First-principles data

* (10-11)-oriented Sc$_4$Ir$_2$Cu surface in No. 166, outermost layer Sc, subsurface Ir, Sc and Cu: r²SCAN surface energy per unit area 1.72 J m-2
* CdGe$_x$Si$_{1-x}$P$_2$ (x = 0.5) in No. 122, disordered solid solution: HSE calculated band-gap energy 2.01 eV
* (01-12)-oriented Ta$_{14}$AuS$_2$ surface in No. 148, outermost layer Ta, subsurface Ta and, on the other side, outermost layer S, subsurface Ta: r²SCAN averaged surface energy E$_{surf}$ 2.63 J m-2, mean direction-averaged surface stress (tensile positive) 2.9 N/m
* AlN, Hf migration by the vacancy mechanism, wurtzite, on Al's site, paired with a vacancy of Al, charge -2: RPA+ on HSE06's orbitals (remark: this method missed its lab check) 3D migration barrier 3.00 eV
* Sr$_4$Bi$_2$O$_9$ in No. 14, Bi-site vacancy, Wyckoff site 2b, x = 0.5, y = 0, z = 0, at equilibrium with the host's decomposition phases: r²SCAN with HSE06 band edges (remark: further charges may be stable) midgap formation energy 5.17 eV
* (01-11)-oriented Ba$_3$Hf$_2$TiO$_9$ surface in No. 164, outermost layer Ba$_3$O$_3$, subsurface Hf$_2$TiO$_6$, from the bulk band edges: HSE ionisation energy 4.33 eV
* Mg$_6$ZrO$_8$ in No. 225, substitutional Li impurity at the Mg site: r²SCAN with HSE06 band edges (remark: further charges may be stable; The perfect crystal gains by a distortion that a defect or a carrier set off in another calculation, so it is probably unstable at 0 K, and these numbers are for the undistorted form) zero-phonon line for electron capture in charge state 0 5.08 eV, E$_{rel}$ (e⁻ capture at q = 0) 1.17 eV, mean phonon energy ħω for electron capture at q = 0 64 meV, lower bound on the Huang–Rhys factor S for electron capture in charge state 0 18.3, classical nonradiative multiphonon (NMP) barrier for electron capture in charge state 0 3.26 eV, vertical emission energy for radiative electron capture by the 0 state 3.91 eV
* (0001)-oriented BaGeTeO$_6$ surface in No. 188, outermost layer a half-occupied layer of Ba, subsurface 3 O: r²SCAN surface relaxation Δz of the outer Ba atoms (relative to the slab center, outward positive) -0.43 Å